Computed values

compound	symmetry	case	theory	remark	result
Zr3C2Sb	P63/mmc	-	r²SCAN	-	enthalpy of formation -0.95 eV atom⁻¹
Ge4Si4B9As8N9	P3m1	-	r2SCANh	-	theoretical Eg 2.11 eV
MgBe4Se2S3	C2	-	HSE06	-	theoretical Eg 3.84 eV
Nb16Sn5C12	P-6m2	-	r2SCAN+rVV10	-	ρ_calc 8.12 g/cm3; formation energy ΔEcp relative to the most competing phases 27 meV atom⁻¹; crystal binding energy relative to isolated atoms 7.19 eV atom⁻¹; DOS at EF 0.39 per eV per atom
Ca3HgZn2Al10Te20	P1	-	r²SCAN	-	volume 32.1 Å3/atom
InAl2Sb3	C222	(021) surface	r2SCAN+rVV10	may be polar	surface energy 0.76 J m⁻²
Zr2WO4(PO4)2	Pbcn	-	r²SCAN	-	magnetic moment per atom 0.00 Bohr magnetons per atom
Gd2MoO6	C2/c	-	r²SCAN	-	min ω_opt(Γ) 74 cm-1
Pt7Te	I4/mmm	-	r2SCAN+rVV10	-	bulk modulus K 104 GPa
Cu3Se2	Imma	(211) surface	r²SCAN	-	surface energy 0.44 J m⁻²
BiO2	C2/c	-	r2SCAN+D4	-	magnetic moment per atom 0.00 Bohr magnetons per atom
La9Pt26B10	I4mm	-	r²SCAN	-	magnetic moment per atom 0.00 Bohr magnetons per atom
InGa3Ge2S2	Pc	-	r²SCAN	-	magnetic moment per atom 0.00 Bohr magnetons per atom
Li6O2Te	Fd-3m	-	r²SCAN	-	enthalpy of formation -1.68 eV atom⁻¹
Co8Ir15Zn9	P-6m2	-	r²SCAN	-	bulk modulus K 245 GPa
Cs3Al2SbTe3	C2	-	HSE06+D3	-	magnetic moment per atom 0.00 Bohr magnetons per atom
Mg5S6	R-3m	(10-17) slab	r²SCAN	-	surface energy 0.57 J m⁻²
NdOsB4	Pbam	-	r²SCAN	-	ρ_calc 9.69 g/cm3; formation energy ΔEcp relative to the most competing phases 35 meV atom⁻¹; DOS at EF 0.13 per eV per atom
VS	P2/c	-	r2SCAN+rVV10	-	magnetic moment per atom 0.00 Bohr magnetons per atom
Ga15RuN16	Cm	-	r²SCAN	-	magnetic moment per atom 0.03 Bohr magnetons per atom
BiIrSe	Pbca	-	r2SCAN+rVV10	-	theoretical Eg 0.74 eV
Pt3In2	P63/mmc	-	r²SCAN	-	G 64 GPa; Young's modulus E 166 GPa
BaLa3Ga4	Pmmn	-	r2SCAN+rVV10	-	volume 30.2 Å3/atom
Ba4Zn2O	I4/mmm	-	r²SCAN	-	maximum magnetic moment on an individual atom 0.29 Bohr magnetons; magnetization 0.00 T; absolute spin polarisation at the Fermi level 0.00 %; energy by which FM order is favored over the best competing order -46 meV per magnetic atom
LaNiIr	Imma	-	r²SCAN	-	bulk modulus K 148 GPa
Ni2GaSi	Fm-3m	-	r²SCAN	-	enthalpy of formation -0.32 eV atom⁻¹
Ba2CuH5	Ama2	-	HSE06	-	theoretical Eg 2.60 eV
Ca2MgScAlSiS8	P21/m	(12-1) slab	r²SCAN	-	surface energy 0.66 J m⁻²
MgGeTeO6	P42nm	-	DD-r2SCANH with spin-orbit coupling	-	offset of the lowest direct gap above the band gap computed with DD-r²SCANH 0.00 eV
Mg2RhAgSb2	P21/m	-	r2SCAN+rVV10	-	enthalpy of formation -0.36 eV atom⁻¹
NaB3As	P-3m1	-	r²SCAN	-	G 38 GPa; Young's modulus E 92 GPa
Hf2Zr2Si7P	P-1	-	r²SCAN	-	volume 16.7 Å3/atom